We ran optB88-vdW on Na2Cd3Se4 [P-43m] and found that its volume is 29.2 Å^3/atom.

We ran LDA on LuYO3 [P3m1] and found that its reciprocal of the direction-averaged inverse hole effective mass is 0.798 m_e, its Voigt–Reuss–Hill shear modulus is 57.89 GPa, its Hill Young's modulus E_H is 156.2 GPa, its stiffness matrix element C11 is 293.0 GPa and its stiffness matrix element C12 is 173.7 GPa.

As measured, unstrained In0.5Ga0.5P (CuPt-ordered, R3m) has a band gap of 1.85 eV (298 K, ordered alloy, smallest gap observed). We ran HSE06@PBE on CuPt-ordered In0.5Ga0.5P [R3m] (ε = +1.5% along [0001], all other strain components zero) and found that its calculated band gap is 1.36 eV.

We ran PBE on KNaPbN2 [P-4m2] and found that its volume is 21.7 Å^3/atom.